DFT results

AlCl3 adsorbed on Al/Ni-terminated NiAl(110) precovered with 7.5 Cl per nm² (0.94 nm² cell) was studied in rev-vdW-DF2 (remark: the layer rearranges into a higher form than its reference, and a lower one may exist; an adsorbed state may be short-lived), where its d_min(Al–Ni), adsorbate Al to surface Ni equals 2.54 Å, its d_min(Cl–Al), adsorbate Cl to surface Al equals 2.33 Å and its longest Al-Cl bond length in the adsorbate equals 2.33 Å.